NaTlB2Cl8 [R-3] was studied in r²SCAN shifted to the HSE06 gap with spin–orbit coupling, where its RI (long-wavelength limit) equals 1.79, its electronic part of the relative permittivity (ε$_{el}$) equals 3.20, its 589 nm refractive index equals 1.82, its birefringence Δn at long wavelengths equals 0.008, its birefringence at 589 nm equals 0.009 and its V-number equals 39.

Within DFT (r2SCAN), Nb$_{2}$Pt$_{9}$Zn [P4/mmm] is found to have a ΔH$_{f}$ of -0.62 eV per atom.

Within DFT (r2SCAN), Sc$_{4}$FeAu$_{3}$ [P4/mmm] is found to have a reflectivity (450 nm) of 34 %, a reflectivity (550 nm) of 37 %, a reflectivity (633 nm) of 51 % and a reflectivity (650 nm) of 53 %.

Ba$_{3}$La$_{4}$O$_{9}$ [R3] was studied in GW (G0W0@r²SCAN), where its Z factor at the valence band edge equals 0.76 and its Z(CBM) equals 0.83.

C$_{13}$H$_{21}$NO$_{2}$S$_{2}$ [P2$_{1}$] was studied in r²SCAN+rVV10 shifted to the HSE06 gap, where its refractive index along the b axis at 589 nm equals 1.66, its refractive index at 589 nm for light polarized at 7° to a equals 1.73 and its principal refractive index at 589 nm (axis nearly normal to the ab plane) equals 1.78.

Rb4Y3USe8 [R-3m] was studied in r²SCAN+rVV10, where its ΔH$_{f}$ equals -1.93 eV per atom.

HoAgPb [P6$_{3}$mc] was studied in DFT (r2SCAN), where its worst-axis ρ$_{0λ}$ equals 130 ×10⁻¹⁶ Ω m².

Within r²SCAN+rVV10, rubidium dibromoiodide [P6$_{3}$/mmc] is found to have an E_above_hull of 106 meV per atom, an energy of cohesion of 2.30 eV per atom, a crystallographic density D$_{x}$ of 2.96 g cm⁻³ and a formation energy per atom including spin-orbit coupling of -0.984 eV per atom. As measured, RbIBr2 (phase not stated) has a density of 3.84 g/cm³.

YPt2CuSi2 [P-3m1] was studied in DFT (r2SCAN), where its spectral position of the reflectivity minimum equals 430 nm and its reflectance at the local minimum of the reflection spectrum equals 32 %.

Within r²SCAN+rVV10, AgUBr$_{5}$ [C2/c] is found to have an electron m* (∥ b) of 40 m₀.

HgFeCl$_{2}$ [C2/m] was studied in r²SCAN+U+rVV10, where its effective mass of electrons equals 2.10 m₀.

Within DFT (r2SCAN), Fe$_{7}$Co [R$\bar{3}$m] is found to have a ΔH$_{f}$ of -0.06 eV per atom.

Within r²SCAN+U, Cu2Mn2O7 [C2/c] is found to have a copper 3d occupation number per atom of 9.2, an occupied Cu 3d band centre relative to the VBM of -3.38 eV, a manganese 3d occupation number per atom of 4.8, an occupied Mn 3d band centre relative to the VBM of -4.32 eV, an oxygen 2p occupation number per atom of 4.9 and an occupied O 2p band centre relative to the VBM of -3.40 eV.

Within r²SCAN with spin–orbit coupling, Rb2KTlCl6 [P21/c] is found to have a valence-band spin splitting of 0.00 meV, a VB spin-splitting coefficient α of 0.00 eV Å, a spin-splitting energy ΔE (CB) of 0.00 meV and a linear spin-splitting coefficient of the conduction band of 0.00 eV Å.

Sr2CuPtO6 [P21/c] was studied in r²SCAN+U, where its average partial charge on strontium by Bader partitioning equals 1.64 e, its average partial charge on copper by Bader partitioning equals 1.31 e, its average partial charge on platinum by Bader partitioning equals 1.88 e and its average partial charge on oxygen by Bader partitioning equals -1.08 e.

Ba$_{2}$PdPtIn$_{4}$ [Amm2] was studied in DFT (r2SCAN), where its CIELAB lightness L* equals 77, its CIELAB a* (+ red, − green) equals 1, its color parameter b* equals 1 and its C* value in CIELAB color space equals 1.